PBEsol gives the (10-11) surface plane of Mo2Al intermetallic in P-3m1 (4.4 Å film) a surface formation energy of 2.53 J/m2. r2SCAN gives the (101) surface plane of LaPd4Sn2 intermetallic in I4/mcm (14.6 Å film) a density of states N(E) averaged over approximately EF ± 0.2 eV of 0.493 states/eV per atom. PBEsol predicts that Vac(Y)^{0} (next to 3 Al, 1 Ga and 7 Y) in Y8GaAl2 intermetallic in P-1 (33-atom cell, from the pure elements) (remark: doubtful: it relaxed to a cell whose proportions differ from the given one's by over 8%) has a formation enthalpy of 1.27 eV. M11 predicts that K2Ag2TiS4 in P1 has a median of the optical transition energies of 11.57 eV. optB86b-vdW gives the (100) surface plane of BeGeN2 in Pna2_1 (12.9 Å film) an ionization energy of 5.67 eV. PBEsol predicts that Vac(S)^{0} (site 1 of 8) in a sheet of PtSnNb2S8 (platinum tin niobium sulfide) (36-atom cell) has a density of states N(E) averaged over approximately EF ± 0.4 eV of 0.325 states/eV per atom. PBEsol predicts that the (110) surface plane of MgHfZrPd intermetallic in P4mm (6.9 Å film) has a surface formation energy of 1.69 J/m2. HSE06 predicts that Ti(Zr) in zirconium tetrafluoride in I4_1/amd (1 in 8) has a lattice constant a of 6.467 Å, a c of 5.780 Å, a mean dopant-site bond length (CN = 8) of 2.014 Å and a change in cell volume per atom of -1.734 %. LDA gives a two-dimensional crystal of Ge2O3 a calculated largest spacing between adjacent energy levels near the Fermi level of 3.852 eV and a calculated HOMO-LUMO gap of 3.852 eV. r2SCAN predicts that Zr(W) in MgWRh2 intermetallic in P4/mmm (1 in 8) has an energy of substitution of -1.34 eV. PBEsol gives Ti3Pt3Ge2Si in Imm2 a softest optical mode frequency at q = 0 (negative if unstable) of 97.21 cm⁻¹. PBEsol predicts that the (110) surface plane of Pd3NiCu2 intermetallic in P4/mmm (4.1 Å film) has a density of states N(E) averaged over approximately EF ± 0.2 eV of 1.215 states/eV per atom, a spin polarization P close to the Fermi level of -53.45 % and a largest local magnetic moment (spin contribution) of 0.945 Bohr magnetons. HSE06 gives Nb3Cu intermetallic in Pm-3n a mean atomic volume of 16.5 A^3/atom. SCAN gives the (010) surface plane of MgHgZnS3 (magnesium mercury zinc sulfide) in Imm2 (8.0 Å film) an ionization energy of 6.02 eV. PET-OMat-S+D3(BJ) (machine-learned potential) gives AgAlTeSe in I2_12_12_1 a transverse acoustic velocity vT in polycrystalline form of 1.621 km s⁻¹ and a Debye temperature from elastic constants of 181.6 K. PET-OMat-S (machine-learned potential) gives ZrCr6Ge6 (zirconium chromium germanide) in P6/mmm an isotropic shear modulus μ (Hill approximation) of 102.0 GPa, a Hill-averaged Young's modulus of 252.3 GPa, a second-order elastic constant C11 of 277.4 GPa, a second-order elastic constant C12 of 89.41 GPa, a second-order elastic constant C13 of 89.65 GPa and a second-order elastic constant C33 of 351.3 GPa. PBEsol gives CaLa2HfO6 in P21/c a formation energy from the elements of -3.46 eV/atom. r2SCAN+D3(BJ)-ATM gives C(O) in niobium monoxide in Pm-3m (1 in 12) an energy of substitution of 4.26 eV. r2SCAN predicts that Cu5AlP (copper aluminum phosphide) in P4/mmm has a lattice constant a of 3.797 Å and a c of 6.170 Å. r2SCAN+D3(BJ) predicts that Va(V)^{0} (next to 4 Mo, 4 Rh and 6 V) in V3Mo2Rh intermetallic in P4/mmm (24-atom cell, from the pure elements) has a formation enthalpy of 2.57 eV. r2SCAN+rVV10 predicts that HfTa2Co4Ge2Si2 in Immm has a density of states N(E) averaged over approximately EF ± 0.4 eV of 0.487 states/eV per atom. HSE06 gives the (010) surface of La2PdNiCu in P21/m (6.2 Å film) a work function Φ of 3.01 eV. BEEF-vdW predicts that the (10-10) surface plane of MgCuP (magnesium copper phosphide) in P-62m (21.7 Å film) (remark: doubtful) has a density of states N(E) averaged over approximately EF ± 0.2 eV of 0.099 states/eV per atom. PET-OMat-S (machine-learned potential) predicts that Vac(Fe)^{0} in FeCoSi (iron cobalt silicide) in P-62m (27-atom cell, from the pure elements) has a formation enthalpy of 1.44 eV.